Within DFT-r2SCAN, HfO₆SrTe [P312] is found to have a mean electron effective mass of 0.54 electron masses. Within DFT-r2SCAN, ordered Sc₀.₂Al₀.₄Ga₀.₄N [C2] is found to have a mean electron effective mass of 0.50 electron masses. Al₃As₅BIn [Cm] was studied in vdW-DF, where its mean electron effective mass equals 0.41 electron masses. ordered Cd₀.₅Hg₀.₂₅Zn₀.₂₅S [Pm] was studied in GLLB-SC, where its mean electron effective mass equals 0.15 electron masses. PtS₄Sn [P2/m] was studied in LDA (VWN), where its mean electron effective mass equals 0.48 electron masses. Within vdW-DF-C09, C2ClNO [P-1] is found to have a mean electron effective mass of 3.51 electron masses. Within DFT-PBEsol, O₅V₂ [I4/mmm] (remark: doubtful: the gap is so narrow that the bands may be inverted) is found to have a mean electron effective mass of 0.79 electron masses. Within r2SCAN+D3(BJ), C₉H₈BrNO [P1̄] is found to have a mean electron effective mass of 2.65 electron masses. CdGeO₃ [R3̄c] was studied in TM, where its mean electron effective mass equals 0.19 electron masses. cubic perovskite BaSiO3 [Pm-3m] was studied in DFT-r2SCAN, where its mean electron effective mass equals 0.25 electron masses. rhombohedral S [R3̄] (+1.5% (0001) biaxial strain) was studied in DFT (LDA), where its mean electron effective mass equals 0.64 electron masses. Within PBEsol+D3(BJ), C10H6Cl2N2S2 [P-1] (at 2 GPa) is found to have a mean electron effective mass of 0.70 electron masses. Within SG4, Rb₂Se₄Sn₂Sr [C2/m] (in the unit cell of Rb₂SrSn₂S₄) is found to have a mean electron effective mass of 0.29 electron masses. Within DFT-HSE06, chalcopyrite AgGaTe₂ ((001) plane strained biaxially by +1.5%, remaining dimensions unchanged) is found to have a mean electron effective mass of 0.09 electron masses. BSe [R-3m] was studied in PBEsol+D3, where its mean electron effective mass equals 0.34 electron masses. BrI₂Na₃ [Cc] (ordered, space group P1, 56% unlike pairs) was studied in DFT-PBEsol, where its mean electron effective mass equals 0.36 electron masses.